Computed values

formula & case & theory & remark & result \\
\hline
gas-phase dissociative electron attachment e⁻ + GaCl3(NCMe) → GaCl2(NCMe) + Cl⁻ & NCMe: acetonitrile & CCSD(T)//ωB97X-D3(BJ) & not checked against measurements & minimum energy thermochemically required for the reaction at 0 K 0.97 eV \\
wurtzite GaN & silicon on the gallium site neighboring beryllium on the gallium site, charge 0, Cs symmetry, local vibrational mode: the 7th highest of 9, shared by the defect's Si and Be, in a phonon gap & r²SCAN & its lab check passed, but had no case like this & harmonic vibrational frequency shift on substituting ³⁰Si for the defect's ²⁸Si -3.8 cm^-1 \\
Al$_{2}$O$_{3}$/As-terminated GaAs(001) & As atom (bonded to 1 As at 2.48 Å, 2 Ga at 2.49 to 2.52 Å and 1 Al at 2.77 Å; 0.0 Å from the defect's centre; 1.0 Å into the GaAs from the interface) at an As dangling bond (backed by two Ga and one Al) (charge +1; 1.0 Å into the GaAs from the interface) in a stack & HSE06 ΔSCF & atoms' shifts narrowly missed their lab check; one small model of the interface & ΔBE (As 3d, same atom, with defect minus without) 0.47 eV \\
amorphous In-Ga-Zn oxide (In:Ga:Zn = 5:1:3) & Zn atom (bonded to 4 O at 1.96 to 2.05 Å), defect-free, quenched sample 6 & r2SCAN with semicore states & such values missed their lab check; a learned potential made the glass & nuclear quadrupole coupling constant C_Q of ⁶⁷Zn -21.7 MHz \\